DFT results

## TaNb2Mo5 in I4/mmm, #139, under biaxial strain of -1% in the (001) plane
PET-OMat-S (machine-learned potential) results
minimum optical phonon frequency ω_min at the Γ point (imaginary modes negative): 125.6 cm^-1

## CaMgPH in R-3m, #166, under biaxial strain of +1% in the (11-20) plane
r2SCAN results
minimum optical phonon frequency ω_min at the Γ point (imaginary modes negative): 120.5 cm^-1

## stannite Cu2CdGeTe4, under uniaxial strain of +0.8% in the [001] direction
PET-OMat-S+D3(BJ) (machine-learned potential) results
minimum optical phonon frequency ω_min at the Γ point (imaginary modes negative): 31.54 cm^-1

## C2HgN2S2 in C2/m, #12, at 1.5 GPa
HSE06+D3 results
minimum optical phonon frequency ω_min at the Γ point (imaginary modes negative): 18.46 cm^-1

## Zr3Co4Ge4 in Immm, #71, under biaxial strain of -2.4% in the (001) plane
r2SCAN results
minimum optical phonon frequency ω_min at the Γ point (imaginary modes negative): 107.6 cm^-1

## BaCu2O2 in I41/amd, #141
PBEsol results
minimum optical phonon frequency ω_min at the Γ point (imaginary modes negative): 46.04 cm^-1

## CrCo5 in P4/mmm, #123
PBEsol results
minimum optical phonon frequency ω_min at the Γ point (imaginary modes negative): 120.0 cm^-1

## Pt3AuAl8 in Pm-3m, #221
LDA results
minimum optical phonon frequency ω_min at the Γ point (imaginary modes negative): 99.51 cm^-1

## Pb4SSe2Te in R3m, #160, at 4 GPa
SevenNet-0 (machine-learned potential) results
minimum optical phonon frequency ω_min at the Γ point (imaginary modes negative): 38.12 cm^-1

## ScGaN2 in P2/m, #10, under biaxial strain of +2.4% in the (100) plane
PBEsol results
minimum optical phonon frequency ω_min at the Γ point (imaginary modes negative): -73.42 cm^-1

## InAl3Sb4 in P-43m, #215, at 3 GPa
PBEsol results
minimum optical phonon frequency ω_min at the Γ point (imaginary modes negative): 38.05 cm^-1
lattice thermal conductivity (κ_xx + κ_yy + κ_zz)/3 at room temperature: 12.36 W/(m·K)
orientation-averaged phonon thermal conductivity at room temperature for isotopically pure material: 12.43 W/(m·K)

## SrCaAg2 in Amm2, #38
PET-OMat-S (machine-learned potential) results
minimum optical phonon frequency ω_min at the Γ point (imaginary modes negative): 71.31 cm^-1